Calculated properties

GeP$_{2}$ (space group Pa$\bar{3}$, cubic) by r²SCAN => magnetic moment 0.0 μB per atom
Ba$_{2}$PbWO$_{6}$ (space group R$\bar{3}$, rhombohedral) by r²SCAN => magnetic moment 0.0 μB per atom
Sc4SnCN2 (space group P3m1) by r²SCAN => magnetic moment 0.0 μB per atom
YGe (space group Pnma, orthorhombic) by r²SCAN => magnetic moment 0.0 μB per atom
chalcopyrite CuInTe$_{2}$ by r²SCAN => magnetic moment 0.0 μB per atom
CdPo (space group F-43m) by r²SCAN+rVV10 => magnetic moment 0.0 μB per atom
In$_{2}$Bi (space group Imma, orthorhombic) by r²SCAN => magnetic moment 0.0 μB per atom
Mg2GaSbO6 (space group R3) by r²SCAN => magnetic moment 0.0 μB per atom
IrSi$_{2}$As$_{3}$ (space group P2$_{1}$/m, monoclinic) by r²SCAN => magnetic moment 0.0 μB per atom
NaAsP2S6 (space group R3, rhombohedral) by r²SCAN => magnetic moment 0.0 μB per atom
PbSc$_{2}$Zr$_{2}$O$_{6}$ (space group I4/mmm, tetragonal) by r²SCAN => magnetic moment 0.0 μB per atom
KCuZrS$_{3}$ (space group Cmcm, orthorhombic) by PBE => magnetic moment 0.0 μB per atom
Lu2NiPd (space group Fm-3m) by r²SCAN => magnetic moment 0.0 μB per atom
KBeBO3 (space group C2/m) by r²SCAN => magnetic moment 0.0 μB per atom
LiNi$_{2}$MnO$_{4}$ (space group Cmmm, orthorhombic) by r²SCAN+U => magnetic moment 0.0 μB per atom
Ca$_{2}$Ag (space group Pnma, orthorhombic) by r²SCAN+rVV10 => magnetic moment 0.0 μB per atom
Ca$_{2}$Au$_{3}$ (space group I4/mmm, tetragonal) by r²SCAN => magnetic moment 0.0 μB per atom
Nd$_{2}$UO$_{6}$ (space group Immm, orthorhombic) by r²SCAN (remark: 4f moments left out) => magnetic moment 0.0 μB per atom
ZrIrH6 (space group F-43m) by r²SCAN (remark: the magnetic order is undecided) => magnetic moment 0.0 μB per atom
AgTeS (space group P2$_{1}$3, cubic) by r²SCAN => magnetic moment 0.0 μB per atom
MnP (space group P6$_{3}$/mmc, hexagonal) by r²SCAN => magnetic moment 0.0 μB per atom; vs experiment: MnP (MnP type, Pnma): saturation moment per atom = 0.65 μB (saturation magnetisation)
Cs$_{2}$NaVCl$_{6}$ (space group Fm$\bar{3}$m, cubic) by r²SCAN+rVV10 (remark: the magnetic order is undecided) => magnetic moment 0.2 μB per atom
ZrV2O6F2 (space group C2/m) by r²SCAN+D4 => magnetic moment 0.0 μB per atom
Ti$_{2}$MoSn (space group Cmcm, orthorhombic) by r²SCAN => magnetic moment 0.0 μB per atom